Calculated properties

- NaSc₂B₂O₂(0001) surface [#166]: DFT (r2SCAN) vacuum work function 2.60 eV
- MgRhGa(101̄3) surface [#164]: DFT (r2SCAN) vacuum work function 3.73 eV
- TaNbNi₆(111) surface [#123], no spin: DFT (r2SCAN) vacuum work function 4.43 eV
- BiTe(210) surface [#225]: r²SCAN+rVV10 vacuum work function 4.04 eV
- Zr3BeB5 [P-62m], (20-21) surface: DFT (r2SCAN) vacuum work function 3.76 eV
- CoZn(201) surface [#123]: DFT (r2SCAN) vacuum work function 4.33 eV
- TiNbRu₂(131) surface [#65]: DFT (r2SCAN) vacuum work function 3.82 eV
- ZrCoIn [P-62m], (30-32) surface: DFT (r2SCAN) vacuum work function 4.09 eV
- Mo₅IrB₄(111) surface [#83]: DFT (r2SCAN) vacuum work function 4.83 eV
- V₂Mo₃H(112) surface [#119]: DFT (PBEsol) vacuum work function 4.13 eV
- LuHf₃Be₄Ge₄(110) surface [#42]: DFT (r2SCAN) vacuum work function 4.31 eV
- Pd₃Se₄(101) surface [#12]: DFT (LDA) vacuum work function 5.35 eV
- Ta2NbB2 [Cmmm], (130) surface: DFT (r2SCAN) vacuum work function 4.48 eV
- MgPdSn(102) surface [#62]: DFT (r2SCAN) vacuum work function 4.29 eV
- SbTe₄(101̄7) surface [#166]: r²SCAN+rVV10 vacuum work function 4.51 eV
- Cs2In2Sb2I [Immm], (015) surface: r²SCAN+rVV10 vacuum work function 3.44 eV
- Ca4Nd2Sn2CO [P4/mmm], (001) surface: DFT (r2SCAN) vacuum work function 2.06 eV
- Pd₅GaAs(001) surface [#123]: DFT (r2SCAN) vacuum work function 5.23 eV
- MgZr₃N₄(100) surface [#139]: DFT (r2SCAN) vacuum work function 2.06 eV
- LiNi₂Si(110) surface [#225], no spin: DFT (r2SCAN) vacuum work function 4.03 eV
- NaCuSi [Pnma], (010) surface: DFT (r2SCAN) vacuum work function 3.36 eV
- Y₃S₄(110) surface [#221]: DFT (r2SCAN) vacuum work function 2.94 eV
- LaZn₁₀Al(110) surface [#141]: DFT (r2SCAN) vacuum work function 3.86 eV
- NaSc2S3 [P-3m1], (01-13) surface: r²SCAN+rVV10 vacuum work function 2.76 eV